Simulation summary

1. K2Mn3Br2Cl6 [R-3m]: HSE06 maximum absolute local magnetic moment on Mn (atomic-sphere integration) 4.50 μB
2. Cl6 Hg2 In2 Zr1 [No. 12]: r2SCAN+rVV10 E_form -1.3 eV per atom
3. Hf2 Ni1 Zn1 [No. 123]: r2SCAN product of resistivity and electron mean free path along the least favourable axis 31.0 ×10⁻¹⁶ Ω m²
4. Nb4 Ni1 Ru5 [No. 12]: r2SCAN orbital-resolved DOS at EF for Nb 4d (eV⁻¹ per Nb atom) 0.41, orbital-resolved DOS at EF for Ni 3d (eV⁻¹ per Ni atom) 0.49, orbital-resolved DOS at EF for Ru 4d (eV⁻¹ per Ru atom) 0.50